Relaxed structures from a DFT study of the reaction O-H* + SiBr4 → O-SiBr3* + HBr (first ligand exchange) on hydroxylated monoclinic HfO2(-111), with 2.3 terminal OH and 2.3 bridging OH per nm²

They can include metastable forms, forms that only their symmetry keeps from distorting, and reference structures, such as a clean host or a free molecule. Many lattices were held, and may come from another functional. Learned potentials proposed many of the starting structures, and made any amorphous part.

A slab (4 Br, 12 H, 36 Hf, 78 O and 1 Si atoms), relaxed in r2SCAN+rVV10 with the first 45 atoms held:
131
Lattice="11.8704 0 0 -4.9449 11.0328 0 0 0 27.5" pbc="T T F"
H 5.751 0.775 6.004
H 0.148 4.439 6
H 6.411 8.122 6.001
O 6.536 0.742 6.556
O 0.933 4.409 6.553
O 7.196 8.091 6.554
H 7.313 2.317 6.789
H 1.708 5.995 6.787
H -3.897 9.674 6.787
O 7.827 3.063 7.194
O 2.221 6.74 7.193
O -3.384 10.418 7.194
O 10.59 0.437 7.717
O 4.985 4.115 7.717
O -0.62 7.793 7.717
O 4.18 0.523 7.891
O -1.425 4.201 7.891
O 4.84 7.878 7.891
O 1.743 1.992 8.309
Hf 9.5 2.307 8.263
O 8.008 5.67 8.308
Hf 3.895 5.984 8.263
O 2.403 9.348 8.307
Hf -1.71 9.662 8.263
Hf 6.26 0.164 8.485
O 8.253 0.694 8.528
Hf 3.756 2.563 8.468
Hf 0.655 3.841 8.484
O 2.648 4.372 8.528
Hf -1.849 6.241 8.467
Hf 6.92 7.519 8.484
O -2.957 8.05 8.527
Hf 4.416 9.918 8.467
Hf 0.508 0.409 8.787
Hf 6.774 4.087 8.787
Hf 1.168 7.764 8.787
O 5.817 2.115 9.188
O 0.213 5.793 9.187
O 6.478 9.47 9.187
O -0.555 2.245 9.378
O 5.71 5.923 9.378
O 0.105 9.6 9.378
O 8.502 3.201 9.728
O 2.897 6.879 9.728
O -2.708 10.556 9.728
O 3.708 2.789 10.424
O -1.915 6.456 10.44
O 4.374 10.119 10.443
O 6.619 0.146 10.786
O 1.002 3.845 10.771
O 7.284 7.52 10.813
O 0.202 0.283 10.95
O 6.474 3.985 10.94
O 0.859 7.66 10.94
Hf 5.491 1.977 11.288
Hf -0.122 5.661 11.282
Hf 6.165 9.335 11.304
Hf -0.268 2.284 11.53
O 4.214 0.416 11.553
O -1.387 4.082 11.593
Hf 5.996 5.969 11.567
O 4.889 7.769 11.603
Hf 0.377 9.646 11.573
O 9.63 1.66 11.686
Hf 8.512 3.472 11.742
O 4.034 5.38 11.712
Hf 2.9 7.191 11.746
O -1.601 9.035 11.685
Hf -2.696 10.858 11.745
Hf 8.354 0.1 11.99
Hf 2.757 3.811 11.959
Hf -2.852 7.478 12.03
O 1.763 1.825 12.3
O 2.418 9.157 12.349
O 8.028 5.454 12.359
O 7.232 1.942 12.499
O 1.63 5.653 12.489
O -3.971 9.303 12.598
O 4.542 2.992 12.819
O -1.089 6.644 12.842
O 5.207 10.282 12.885
O -0.28 2.54 13.557
O 6.042 6.32 13.632
O 0.386 9.962 13.586
O -2.373 10.953 13.835
O 8.819 3.503 13.9
O 3.21 7.241 13.913
O 2.423 3.692 14.034
O 3.087 11.027 14.077
O -3.229 7.292 14.15
Hf 1.484 1.713 14.448
Hf 7.78 5.313 14.456
Hf 2.066 9.076 14.499
O -0.004 5.033 14.726
O 5.571 1.411 14.81
Hf 7.565 1.906 14.793
Hf 4.488 3.242 14.787
Hf 1.978 5.618 14.772
Hf -1.12 6.837 14.802
Hf -3.504 9.37 14.83
Hf 5.177 10.575 14.834
O 0.254 0.11 14.918
O 6.522 3.771 14.919
Hf -1.251 3.438 15.045
O 0.904 7.432 14.982
Hf 4.946 7.205 15.052
O 6.364 8.745 15.108
O -1.474 8.823 15.084
Hf -0.696 10.862 15.149
O 4.06 5.301 15.341
O 9.676 1.547 15.41
O 3.243 1.786 15.514
O 3.907 9.052 15.522
O -2.358 5.266 15.59
O 0.436 2.687 16.086
O 1.054 10.065 16.116
O 6.554 6.048 16.33
O -2.405 10.545 16.44
H 0.956 3.452 16.465
H 1.574 10.805 16.523
O 7.345 1.349 16.74
O 1.705 4.976 16.688
H 2.15 0.295 16.846
H 7.565 7.071 17.013
H 8.168 1.288 17.234
H 2.481 4.936 17.256
Br -3.428 8.151 17.511
Si 5.898 5.443 17.681
Br 4.893 3.461 17.761
Br 4.384 7.014 18.182
Br 7.365 5.25 19.302

A slab (4 Br, 12 H, 36 Hf, 78 O and 1 Si atoms), relaxed in r2SCAN+rVV10 with the first 45 atoms held:
131
Lattice="11.8704 0 0 -4.9449 11.0328 0 0 0 27.5" pbc="T T F"
H 5.751 0.775 6.004
H 0.148 4.439 6
H 6.411 8.122 6.001
O 6.536 0.742 6.556
O 0.933 4.409 6.553
O 7.196 8.091 6.554
H 7.313 2.317 6.789
H 1.708 5.995 6.787
H -3.897 9.674 6.787
O 7.827 3.063 7.194
O 2.221 6.74 7.193
O -3.384 10.418 7.194
O 10.59 0.437 7.717
O 4.985 4.115 7.717
O -0.62 7.793 7.717
O 4.18 0.523 7.891
O -1.425 4.201 7.891
O 4.84 7.878 7.891
O 1.743 1.992 8.309
Hf 9.5 2.307 8.263
O 8.008 5.67 8.308
Hf 3.895 5.984 8.263
O 2.403 9.348 8.307
Hf -1.71 9.662 8.263
Hf 6.26 0.164 8.485
O 8.253 0.694 8.528
Hf 3.756 2.563 8.468
Hf 0.655 3.841 8.484
O 2.648 4.372 8.528
Hf -1.849 6.241 8.467
Hf 6.92 7.519 8.484
O -2.957 8.05 8.527
Hf 4.416 9.918 8.467
Hf 0.508 0.409 8.787
Hf 6.774 4.087 8.787
Hf 1.168 7.764 8.787
O 5.817 2.115 9.188
O 0.213 5.793 9.187
O 6.478 9.47 9.187
O -0.555 2.245 9.378
O 5.71 5.923 9.378
O 0.105 9.6 9.378
O 8.502 3.201 9.728
O 2.897 6.879 9.728
O -2.708 10.556 9.728
O 3.71 2.793 10.424
O -1.913 6.456 10.437
O 4.374 10.118 10.445
O 6.623 0.144 10.789
O 1.001 3.842 10.767
O 7.282 7.524 10.818
O 0.201 0.285 10.949
O 6.473 3.986 10.943
O 0.86 7.662 10.941
Hf 5.496 1.979 11.285
Hf -0.119 5.658 11.28
Hf 6.161 9.336 11.301
O 4.218 0.418 11.539
Hf -0.269 2.285 11.532
O -1.388 4.081 11.59
Hf 5.995 5.973 11.581
O 4.885 7.769 11.603
Hf 0.377 9.648 11.578
O 9.631 1.656 11.691
Hf 8.512 3.469 11.743
O 4.035 5.378 11.717
Hf 2.897 7.187 11.749
O -1.6 9.04 11.687
Hf -2.691 10.872 11.736
Hf 8.353 0.099 11.994
Hf 2.754 3.812 11.957
Hf -2.844 7.476 12.019
O 1.764 1.831 12.298
O 8.034 5.454 12.352
O 2.414 9.154 12.36
O 7.228 1.941 12.501
O 1.629 5.644 12.482
O -3.964 9.318 12.59
O 4.538 2.987 12.82
O -1.08 6.644 12.837
O 5.208 10.268 12.892
O -0.269 2.558 13.557
O 6.041 6.328 13.643
O 0.376 9.974 13.594
O -2.343 10.976 13.827
O 8.819 3.485 13.9
O 3.193 7.215 13.922
O 2.43 3.688 14.037
O 8.033 0.004 14.075
O -3.22 7.305 14.13
Hf 7.792 5.31 14.445
Hf 1.496 1.726 14.454
Hf 2.055 9.078 14.501
O 0.013 5.031 14.731
O 0.25 0.124 14.849
O 5.569 1.409 14.815
Hf 7.561 1.906 14.802
Hf 4.498 3.238 14.776
Hf 1.978 5.605 14.791
Hf -1.111 6.836 14.798
Hf -3.491 9.393 14.763
Hf 5.18 10.59 14.837
O 6.511 3.79 14.919
Hf -1.249 3.439 15.047
O 0.904 7.432 14.988
Hf 4.901 7.175 15.085
O -1.481 8.823 15.094
O 6.425 8.743 15.206
Hf -0.705 10.857 15.179
O 9.68 1.542 15.414
O 4.081 5.271 15.361
O -2.329 5.264 15.547
O 3.918 9.053 15.471
O 3.252 1.786 15.553
H 7.081 7.326 16.012
O 0.438 2.681 16.089
O 1.043 10.061 16.117
O 6.841 6.381 16.22
O -2.515 10.467 16.418
H 0.96 3.427 16.493
H 1.572 10.803 16.522
O 7.341 1.267 16.724
O 1.737 4.986 16.707
H 2.01 0.173 16.874
H 8.15 1.216 17.243
H 2.51 4.985 17.281
Br 4.753 7.229 17.937
Br -3.185 7.78 17.872
Br 7.183 4.134 18.055
Si 6.927 6.342 18.089
Br 6.858 6.543 20.378

A slab (4 Br, 12 H, 36 Hf, 78 O and 1 Si atoms), relaxed in r2SCAN+rVV10 with the first 45 atoms held:
131
Lattice="11.8704 0 0 -4.9449 11.0328 0 0 0 27.5" pbc="T T F"
H 5.751 0.775 6.004
H 0.148 4.439 6
H 6.411 8.122 6.001
O 6.536 0.742 6.556
O 0.933 4.409 6.553
O 7.196 8.091 6.554
H 7.313 2.317 6.789
H 1.708 5.995 6.787
H -3.897 9.674 6.787
O 7.827 3.063 7.194
O 2.221 6.74 7.193
O -3.384 10.418 7.194
O 10.59 0.437 7.717
O 4.985 4.115 7.717
O -0.62 7.793 7.717
O 4.18 0.523 7.891
O -1.425 4.201 7.891
O 4.84 7.878 7.891
O 1.743 1.992 8.309
Hf 9.5 2.307 8.263
O 8.008 5.67 8.308
Hf 3.895 5.984 8.263
O 2.403 9.348 8.307
Hf -1.71 9.662 8.263
Hf 6.26 0.164 8.485
O 8.253 0.694 8.528
Hf 3.756 2.563 8.468
Hf 0.655 3.841 8.484
O 2.648 4.372 8.528
Hf -1.849 6.241 8.467
Hf 6.92 7.519 8.484
O -2.957 8.05 8.527
Hf 4.416 9.918 8.467
Hf 0.508 0.409 8.787
Hf 6.774 4.087 8.787
Hf 1.168 7.764 8.787
O 5.817 2.115 9.188
O 0.213 5.793 9.187
O 6.478 9.47 9.187
O -0.555 2.245 9.378
O 5.71 5.923 9.378
O 0.105 9.6 9.378
O 8.502 3.201 9.728
O 2.897 6.879 9.728
O -2.708 10.556 9.728
O 3.71 2.786 10.426
O -1.909 6.454 10.434
O 4.373 10.134 10.443
O 6.622 0.144 10.795
O 1.005 3.843 10.769
O 7.283 7.527 10.803
O 0.2 0.289 10.946
O 6.471 3.979 10.94
O 0.864 7.662 10.944
Hf 5.498 1.977 11.288
Hf -0.112 5.658 11.278
Hf 6.156 9.338 11.296
O 4.22 0.415 11.549
Hf -0.27 2.287 11.532
O -1.389 4.085 11.582
Hf 5.996 5.97 11.552
O 4.88 7.771 11.566
Hf 0.376 9.645 11.59
O 9.632 1.66 11.707
O 4.035 5.374 11.71
O -1.602 9.039 11.691
Hf -2.691 10.872 11.735
Hf 8.512 3.479 11.752
Hf 2.904 7.189 11.758
Hf 8.353 0.101 12.002
Hf 2.759 3.81 11.96
Hf -2.85 7.47 12.007
O 1.765 1.828 12.303
O 8.026 5.46 12.345
O 2.412 9.159 12.367
O 7.23 1.942 12.51
O 1.633 5.643 12.493
O -3.971 9.321 12.576
O 4.539 2.981 12.828
O -1.076 6.645 12.828
O 5.192 10.252 12.893
O -0.265 2.585 13.552
O 6.031 6.357 13.588
O 0.365 9.945 13.617
O -2.337 10.963 13.832
O 8.818 3.508 13.913
O 3.22 7.23 13.922
O 2.437 3.688 14.043
O -3.217 7.319 14.109
O 3.086 11.028 14.096
Hf 1.495 1.732 14.453
Hf 7.762 5.352 14.475
Hf 2.084 9.065 14.509
O 0.017 5.04 14.748
Hf -3.517 9.392 14.737
O 0.239 0.149 14.806
O 5.563 1.393 14.83
Hf 7.559 1.918 14.803
Hf 4.497 3.231 14.788
Hf 2.007 5.619 14.781
Hf -1.101 6.836 14.783
Hf 5.176 10.589 14.839
O 6.507 3.778 14.912
Hf -1.251 3.454 15.038
O 0.916 7.432 14.999
Hf 5.013 7.176 15.091
O -1.504 8.799 15.165
O 6.412 8.809 15.207
Hf -0.717 10.835 15.19
O 9.673 1.554 15.42
O 4.085 5.281 15.359
O 3.931 9.033 15.529
O 3.245 1.766 15.567
O -2.343 5.304 15.579
O 0.432 2.682 16.089
O 6.685 6.242 16.119
O 1.05 10.057 16.138
O -2.598 10.427 16.436
H 0.96 3.437 16.474
H 1.563 10.804 16.537
O 1.751 4.961 16.7
H 7.203 6.825 16.685
O 7.323 1.396 16.761
H 1.915 0.15 16.852
H 2.559 4.9 17.218
H 8.144 1.354 17.262
Br 4.256 7.259 18.147
Br 5.426 3.754 18.248
Si 5.456 5.715 19.217
Br 7.523 6.444 19.392
Br 4.589 5.542 21.222

A slab (4 Br, 12 H, 36 Hf, 78 O and 1 Si atoms), relaxed in r2SCAN+rVV10 with the first 45 atoms held:
131
Lattice="11.8704 0 0 -4.9449 11.0328 0 0 0 27.5" pbc="T T F"
H 5.751 0.775 6.004
H 0.148 4.439 6
H 6.411 8.122 6.001
O 6.536 0.742 6.556
O 0.933 4.409 6.553
O 7.196 8.091 6.554
H 7.313 2.317 6.789
H 1.708 5.995 6.787
H -3.897 9.674 6.787
O 7.827 3.063 7.194
O 2.221 6.74 7.193
O -3.384 10.418 7.194
O 10.59 0.437 7.717
O 4.985 4.115 7.717
O -0.62 7.793 7.717
O 4.18 0.523 7.891
O -1.425 4.201 7.891
O 4.84 7.878 7.891
O 1.743 1.992 8.309
Hf 9.5 2.307 8.263
O 8.008 5.67 8.308
Hf 3.895 5.984 8.263
O 2.403 9.348 8.307
Hf -1.71 9.662 8.263
Hf 6.26 0.164 8.485
O 8.253 0.694 8.528
Hf 3.756 2.563 8.468
Hf 0.655 3.841 8.484
O 2.648 4.372 8.528
Hf -1.849 6.241 8.467
Hf 6.92 7.519 8.484
O -2.957 8.05 8.527
Hf 4.416 9.918 8.467
Hf 0.508 0.409 8.787
Hf 6.774 4.087 8.787
Hf 1.168 7.764 8.787
O 5.817 2.115 9.188
O 0.213 5.793 9.187
O 6.478 9.47 9.187
O -0.555 2.245 9.378
O 5.71 5.923 9.378
O 0.105 9.6 9.378
O 8.502 3.201 9.728
O 2.897 6.879 9.728
O -2.708 10.556 9.728
O 3.687 2.733 10.433
O -1.906 6.453 10.446
O 4.352 10.111 10.427
O 6.588 0.138 10.778
O 1.008 3.805 10.789
O 7.287 7.507 10.801
O 0.212 0.291 10.932
O 6.485 3.991 10.939
O 0.865 7.659 10.939
Hf 5.488 1.972 11.287
Hf -0.121 5.66 11.31
Hf 6.151 9.331 11.293
Hf -0.269 2.263 11.532
Hf 6.002 5.97 11.533
O 9.62 1.687 11.639
O -1.376 4.083 11.611
O 4.88 7.774 11.601
Hf 0.384 9.626 11.591
O 4.233 0.403 11.696
Hf 8.515 3.498 11.745
O 4.019 5.369 11.652
Hf 2.898 7.179 11.74
O -1.586 9.024 11.651
Hf -2.688 10.815 11.752
Hf 8.353 0.129 11.952
Hf 2.758 3.808 11.963
Hf -2.817 7.463 12.035
O 1.792 1.734 12.383
O 8.062 5.492 12.385
O 2.4 9.167 12.357
O 7.229 1.944 12.472
O 1.638 5.635 12.477
O -3.969 9.308 12.508
O 4.566 3.047 12.804
O 5.192 10.397 12.805
O -1.039 6.662 12.882
O -0.277 2.511 13.551
O 6.005 6.234 13.553
O 0.273 9.754 13.666
O 8.792 3.46 13.874
O 3.2 7.209 13.889
O 2.406 3.667 14.031
O -2.381 10.725 14.088
O 3.075 11.021 14.05
O -3.047 7.436 14.189
Hf 1.465 1.664 14.493
Hf 7.709 5.339 14.492
Hf 2.101 9.014 14.49
O 6.186 8.753 14.557
O 5.595 1.413 14.677
O 0.003 5.014 14.726
Hf 7.599 1.927 14.781
Hf 4.492 3.267 14.756
Hf 2.015 5.583 14.795
Hf -3.793 9.298 14.809
Hf 5.084 10.58 14.772
O 0.169 0.115 14.943
Hf -1.06 6.763 14.921
Hf -1.27 3.42 15.008
O 6.522 3.771 14.982
Hf 4.977 7.15 15.007
O 0.944 7.386 15.024
Hf -0.545 10.949 15.149
O 4.102 5.251 15.281
O 9.649 1.556 15.397
O 3.272 1.759 15.442
O 9.493 5.219 15.456
O 3.928 9.01 15.553
O 1.212 10.138 16.004
O 0.439 2.691 16.068
O 6.677 6.413 16.056
O -1.261 8.675 16.12
H 0.997 3.414 16.457
H 7.166 7.144 16.509
H 1.705 10.838 16.51
O 7.295 1.395 16.713
O 1.908 4.989 16.704
O 7.763 8.812 16.696
H 8.032 1.417 17.33
H 1.246 5.359 17.304
H -3.75 8.963 17.581
Si -0.944 8.65 17.749
Br 3.723 0.067 17.781
Br -0.881 6.209 17.776
Br 1.071 8.737 18.72
Br -2.495 8.553 19.424

A slab (4 Br, 12 H, 36 Hf, 78 O and 1 Si atoms), relaxed in r2SCAN+rVV10 with the first 45 atoms held:
131
Lattice="11.8704 0 0 -4.9449 11.0328 0 0 0 27.5" pbc="T T F"
H 5.751 0.775 6.004
H 0.148 4.439 6
H 6.411 8.122 6.001
O 6.536 0.742 6.556
O 0.933 4.409 6.553
O 7.196 8.091 6.554
H 7.313 2.317 6.789
H 1.708 5.995 6.787
H -3.897 9.674 6.787
O 7.827 3.063 7.194
O 2.221 6.74 7.193
O -3.384 10.418 7.194
O 10.59 0.437 7.717
O 4.985 4.115 7.717
O -0.62 7.793 7.717
O 4.18 0.523 7.891
O -1.425 4.201 7.891
O 4.84 7.878 7.891
O 1.743 1.992 8.309
Hf 9.5 2.307 8.263
O 8.008 5.67 8.308
Hf 3.895 5.984 8.263
O 2.403 9.348 8.307
Hf -1.71 9.662 8.263
Hf 6.26 0.164 8.485
O 8.253 0.694 8.528
Hf 3.756 2.563 8.468
Hf 0.655 3.841 8.484
O 2.648 4.372 8.528
Hf -1.849 6.241 8.467
Hf 6.92 7.519 8.484
O -2.957 8.05 8.527
Hf 4.416 9.918 8.467
Hf 0.508 0.409 8.787
Hf 6.774 4.087 8.787
Hf 1.168 7.764 8.787
O 5.817 2.115 9.188
O 0.213 5.793 9.187
O 6.478 9.47 9.187
O -0.555 2.245 9.378
O 5.71 5.923 9.378
O 0.105 9.6 9.378
O 8.502 3.201 9.728
O 2.897 6.879 9.728
O -2.708 10.556 9.728
O 3.686 2.733 10.431
O -1.905 6.457 10.446
O 4.353 10.115 10.427
O 6.59 0.138 10.779
O 1.008 3.805 10.787
O 7.288 7.507 10.801
O 0.212 0.291 10.932
O 6.486 3.993 10.94
O 0.865 7.659 10.939
Hf 5.49 1.971 11.286
Hf -0.121 5.659 11.308
Hf 6.15 9.332 11.291
Hf -0.27 2.265 11.532
Hf 6.003 5.971 11.534
O 9.62 1.689 11.647
O -1.379 4.085 11.606
O 4.881 7.773 11.599
Hf 0.386 9.627 11.592
O 4.234 0.402 11.694
Hf 8.513 3.499 11.748
O 4.02 5.367 11.653
Hf 2.899 7.174 11.738
O -1.583 9.025 11.656
Hf -2.686 10.817 11.753
Hf 8.353 0.132 11.958
Hf 2.756 3.807 11.961
Hf -2.815 7.463 12.034
O 1.792 1.735 12.381
O 8.063 5.497 12.387
O 2.406 9.164 12.35
O 7.227 1.945 12.474
O 1.636 5.633 12.478
O -3.969 9.307 12.507
O 4.561 3.041 12.8
O 5.19 10.391 12.807
O -1.037 6.66 12.882
O -0.267 2.534 13.547
O 6.005 6.234 13.555
O 0.285 9.764 13.671
O 8.783 3.472 13.879
O 3.203 7.202 13.886
O 2.406 3.67 14.032
O -2.374 10.727 14.083
O 3.068 11.015 14.056
O -3.03 7.445 14.194
Hf 1.462 1.667 14.49
Hf 7.71 5.338 14.495
Hf 2.118 9.008 14.475
O 6.191 8.747 14.567
O 5.594 1.419 14.702
Hf 4.486 3.264 14.748
O -0.002 5.023 14.733
Hf 7.604 1.931 14.802
Hf 2.013 5.584 14.798
Hf -3.791 9.302 14.8
Hf 5.084 10.578 14.773
O 0.174 0.115 14.939
Hf -1.055 6.771 14.917
Hf -1.277 3.417 15.011
O 6.51 3.778 14.972
Hf 4.979 7.145 15.013
O 0.942 7.392 15.021
Hf -0.544 10.943 15.159
O 9.667 1.54 15.336
O 4.096 5.248 15.293
O 3.264 1.753 15.442
O 9.498 5.223 15.457
O 3.929 8.998 15.552
O 1.258 10.141 15.995
O 0.435 2.693 16.067
O 6.681 6.412 16.061
O -1.21 8.795 16.127
H 0.989 3.414 16.463
H 7.177 7.144 16.507
H 1.784 10.735 16.563
O 1.888 5.014 16.715
O 7.813 8.795 16.689
O 7.44 1.597 16.767
H 6.688 1.82 17.323
H 1.214 5.381 17.303
H -3.697 8.95 17.572
Si -0.864 8.725 17.748
Br 3.962 0.198 17.835
Br -0.941 6.306 17.763
Br 1.165 8.707 18.697
Br -2.411 8.741 19.422

A slab (4 Br, 12 H, 36 Hf, 78 O and 1 Si atoms), relaxed in r2SCAN+rVV10 with the first 45 atoms held:
131
Lattice="11.8704 0 0 -4.9449 11.0328 0 0 0 27.5" pbc="T T F"
H 5.751 0.775 6.004
H 0.148 4.439 6
H 6.411 8.122 6.001
O 6.536 0.742 6.556
O 0.933 4.409 6.553
O 7.196 8.091 6.554
H 7.313 2.317 6.789
H 1.708 5.995 6.787
H -3.897 9.674 6.787
O 7.827 3.063 7.194
O 2.221 6.74 7.193
O -3.384 10.418 7.194
O 10.59 0.437 7.717
O 4.985 4.115 7.717
O -0.62 7.793 7.717
O 4.18 0.523 7.891
O -1.425 4.201 7.891
O 4.84 7.878 7.891
O 1.743 1.992 8.309
Hf 9.5 2.307 8.263
O 8.008 5.67 8.308
Hf 3.895 5.984 8.263
O 2.403 9.348 8.307
Hf -1.71 9.662 8.263
Hf 6.26 0.164 8.485
O 8.253 0.694 8.528
Hf 3.756 2.563 8.468
Hf 0.655 3.841 8.484
O 2.648 4.372 8.528
Hf -1.849 6.241 8.467
Hf 6.92 7.519 8.484
O -2.957 8.05 8.527
Hf 4.416 9.918 8.467
Hf 0.508 0.409 8.787
Hf 6.774 4.087 8.787
Hf 1.168 7.764 8.787
O 5.817 2.115 9.188
O 0.213 5.793 9.187
O 6.478 9.47 9.187
O -0.555 2.245 9.378
O 5.71 5.923 9.378
O 0.105 9.6 9.378
O 8.502 3.201 9.728
O 2.897 6.879 9.728
O -2.708 10.556 9.728
O 3.7 2.764 10.434
O -1.906 6.447 10.434
O 4.361 10.127 10.437
O 6.614 0.151 10.785
O 1.005 3.828 10.781
O 7.272 7.508 10.785
O 0.205 0.298 10.939
O 6.471 3.974 10.938
O 0.866 7.655 10.939
Hf 5.494 1.977 11.291
Hf -0.116 5.657 11.293
Hf 6.15 9.336 11.295
Hf -0.27 2.28 11.541
Hf 5.998 5.956 11.543
O 4.225 0.413 11.611
O -1.384 4.09 11.611
O 4.886 7.767 11.615
Hf 0.39 9.636 11.552
O 9.622 1.684 11.683
O 4.02 5.358 11.674
Hf 2.907 7.17 11.747
O -1.585 9.039 11.685
Hf 8.508 3.495 11.754
Hf -2.697 10.852 11.752
Hf 8.358 0.12 11.993
Hf 2.752 3.795 11.978
Hf -2.85 7.471 11.986
O 1.767 1.796 12.348
O 8.031 5.474 12.348
O 2.431 9.151 12.345
O 7.232 1.949 12.513
O 1.63 5.628 12.498
O -3.97 9.309 12.507
O 4.548 2.999 12.838
O -1.062 6.678 12.841
O 5.203 10.36 12.845
O -0.269 2.555 13.569
O 5.984 6.204 13.575
O 0.39 9.911 13.585
O 8.794 3.538 13.924
O 3.202 7.198 13.909
O -2.399 10.896 13.927
O 2.423 3.666 14.07
O -3.187 7.326 14.079
O 3.075 11.008 14.096
Hf 1.461 1.69 14.501
Hf 7.733 5.363 14.51
Hf 2.139 9.029 14.485
O -0.013 5.071 14.742
O 6.259 8.744 14.735
O 5.589 1.398 14.798
Hf 7.605 1.933 14.817
Hf 4.488 3.223 14.795
Hf 1.981 5.608 14.787
Hf -1.116 6.889 14.809
Hf -3.617 9.283 14.787
Hf 5.152 10.565 14.811
O 0.247 0.091 14.997
Hf -1.265 3.469 15.036
O 6.501 3.774 15.002
Hf 5.007 7.147 15.034
O 0.903 7.449 14.972
Hf -0.609 10.83 15.062
O 9.679 1.555 15.335
O 4.048 5.248 15.406
O -1.544 8.916 15.355
O 3.247 1.696 15.562
O -2.343 5.339 15.576
O 3.926 9.003 15.566
O 0.414 2.717 16.095
O 6.68 6.393 16.097
O 1.123 10.038 16.088
H 0.929 3.471 16.49
H 7.202 7.149 16.487
H 1.671 10.743 16.496
O 1.689 5.03 16.727
O 7.981 8.669 16.713
O 7.448 1.509 16.787
H -3.089 8.6 17.243
H 6.666 1.773 17.281
H 2.49 4.99 17.258
Br -1.301 10.964 18.104
Br -0.382 7.398 18.243
Si -0.177 9.365 19.193
Br 1.922 9.933 19.356
Br -1.082 9.27 21.187

A slab (4 Br, 12 H, 36 Hf, 78 O and 1 Si atoms), relaxed in r2SCAN+rVV10 with the first 45 atoms held:
131
Lattice="11.8704 0 0 -4.9449 11.0328 0 0 0 27.5" pbc="T T F"
H 5.751 0.775 6.004
H 0.148 4.439 6
H 6.411 8.122 6.001
O 6.536 0.742 6.556
O 0.933 4.409 6.553
O 7.196 8.091 6.554
H 7.313 2.317 6.789
H 1.708 5.995 6.787
H -3.897 9.674 6.787
O 7.827 3.063 7.194
O 2.221 6.74 7.193
O -3.384 10.418 7.194
O 10.59 0.437 7.717
O 4.985 4.115 7.717
O -0.62 7.793 7.717
O 4.18 0.523 7.891
O -1.425 4.201 7.891
O 4.84 7.878 7.891
O 1.743 1.992 8.309
Hf 9.5 2.307 8.263
O 8.008 5.67 8.308
Hf 3.895 5.984 8.263
O 2.403 9.348 8.307
Hf -1.71 9.662 8.263
Hf 6.26 0.164 8.485
O 8.253 0.694 8.528
Hf 3.756 2.563 8.468
Hf 0.655 3.841 8.484
O 2.648 4.372 8.528
Hf -1.849 6.241 8.467
Hf 6.92 7.519 8.484
O -2.957 8.05 8.527
Hf 4.416 9.918 8.467
Hf 0.508 0.409 8.787
Hf 6.774 4.087 8.787
Hf 1.168 7.764 8.787
O 5.817 2.116 9.188
O 0.213 5.793 9.187
O 6.478 9.47 9.187
O -0.556 2.245 9.378
O 5.71 5.923 9.378
O 0.104 9.6 9.378
O 8.502 3.201 9.728
O 2.897 6.879 9.728
O -2.708 10.556 9.728
O 3.7 2.769 10.438
O -1.906 6.444 10.434
O 4.36 10.121 10.434
O 6.609 0.154 10.784
O 1.008 3.827 10.786
O 7.272 7.505 10.782
O 0.206 0.297 10.937
O 6.472 3.975 10.939
O 0.865 7.653 10.938
Hf 5.487 1.981 11.299
Hf -0.114 5.656 11.293
Hf 6.152 9.334 11.292
Hf -0.269 2.278 11.538
Hf 5.997 5.956 11.542
Hf 0.389 9.637 11.55
O 4.222 0.413 11.613
O -1.382 4.091 11.616
O 4.885 7.768 11.616
O 9.621 1.685 11.672
O 4.02 5.36 11.679
Hf 2.905 7.173 11.748
O -1.587 9.037 11.676
Hf 8.509 3.494 11.752
Hf -2.698 10.847 11.753
Hf 8.357 0.12 11.981
Hf 2.759 3.792 11.992
Hf -2.852 7.472 11.984
O 2.424 9.156 12.342
O 1.767 1.793 12.353
O 8.034 5.474 12.352
O 7.231 1.949 12.512
O 1.633 5.627 12.503
O -3.974 9.304 12.504
O -1.059 6.686 12.839
O 5.209 10.367 12.837
O 4.547 2.999 12.859
O -0.286 2.531 13.566
O 5.992 6.215 13.572
O 0.373 9.9 13.583
O 8.791 3.528 13.917
O 3.193 7.211 13.908
O -2.405 10.873 13.925
O 2.418 3.658 14.085
O -3.18 7.334 14.083
O 3.087 11.014 14.076
Hf 1.459 1.681 14.499
Hf 7.729 5.361 14.506
Hf 2.128 9.04 14.492
O -0.017 5.072 14.728
O 6.256 8.751 14.727
O 5.585 1.396 14.786
Hf 7.583 1.926 14.799
Hf 4.478 3.213 14.837
Hf 1.981 5.612 14.785
Hf -1.115 6.887 14.805
Hf -3.621 9.283 14.798
Hf 5.152 10.568 14.801
O 0.239 0.093 15.003
Hf -1.267 3.472 15.022
O 6.506 3.773 15.008
Hf 5 7.155 15.023
O 0.898 7.448 14.99
Hf -0.608 10.823 15.072
O 9.66 1.573 15.395
O 4.049 5.265 15.378
O -1.549 8.915 15.414
O 3.235 1.663 15.557
O -2.347 5.338 15.57
O 3.928 9.018 15.56
O 0.406 2.724 16.082
O 6.669 6.392 16.098
O 1.124 10.047 16.069
H 0.928 3.485 16.464
H 7.186 7.147 16.494
H 1.635 10.796 16.481
O 7.339 1.303 16.731
O 1.694 5.01 16.713
O 7.952 8.692 16.727
H 8.159 1.247 17.23
H 2.489 4.945 17.252
H -3.127 8.654 17.272
Br 4.92 3.399 17.992
Br -0.87 10.89 18.277
Si 3.781 1.881 19.126
Br 1.661 2.365 19.146
Br 4.584 1.852 21.164
